First-principles data

| formula | case | theory | remark | E$_{vac}$ − E$_{CBM}$ [eV] |
|---|---|---|---|---|
| molybdenum dibromide dioxide (MoO$_{2}$Br$_{2}$) | isolated sheet | HSE06@PBE | - | 5.0 |
| Nb$_{2}$HfMoS$_{4}$Se$_{4}$ | isolated sheet | SCAN | doubtful | 5.7 |